At the r²SCAN level, ThSn2O6 (space group P-31m, no. 162) shows an average electronic part of the relative permittivity of 3.926, a long-wavelength index of refraction (isotropic average) of 1.982 and an extraordinary minus ordinary refractive index of -0.046.

According to GGA-PBE, CdZnTe2 (space group P3m1, no. 156) (remark: doubtful) has an average electronic part of the relative permittivity of 9.201.

At the GGA-PBE level, alpha-CsCl (space group Pm-3m, no. 221) shows an average electronic part of the relative permittivity of 2.740, a long-wavelength index of refraction (isotropic average) of 1.655 and an extraordinary minus ordinary refractive index of 0.000. Experiment gives it an electronic permittivity of 2.63 (290 K) and a refractive index of 1.6418 (at 589 nm).

At the GGA-PBEsol level, Al5P4As (space group Imm2, no. 44) (-2% uniaxial deformation along [100]) (remark: doubtful) shows an average electronic part of the relative permittivity of 8.573 and a long-wavelength index of refraction (isotropic average) of 2.928.

According to LDA, SrHBr (space group P4/nmm, no. 129) (with the lattice vectors of SrHI) has an average electronic part of the relative permittivity of 3.657, a long-wavelength index of refraction (isotropic average) of 1.912 and an extraordinary minus ordinary refractive index of -0.046.

According to GGA-PBE, NaCl (space group P63/mmc) has an average electronic part of the relative permittivity of 2.470, a long-wavelength index of refraction (isotropic average) of 1.572 and an extraordinary minus ordinary refractive index of 0.019. As measured, NaCl (Fm-3m) has an electronic permittivity of 2.32. As measured, NaCl (rock salt, Fm-3m) has a refractive index of 1.52 (at 2000 nm).

At the GGA-PBEsol level, ZnSiN2 (space group R3m) (remark: doubtful) shows an average electronic part of the relative permittivity of 6.101 and a long-wavelength index of refraction (isotropic average) of 2.470. When ZnSiN2 (Pna21) is measured, the refractive index is 2.205 (film, at 676.4 nm, along c, TE max guided mode, assumed to be n_z).

At the GGA-PBE level, CsSrI3 (space group Pm-3m, no. 221) shows an average electronic part of the relative permittivity of 3.090, a long-wavelength index of refraction (isotropic average) of 1.758 and an extraordinary minus ordinary refractive index of 0.000.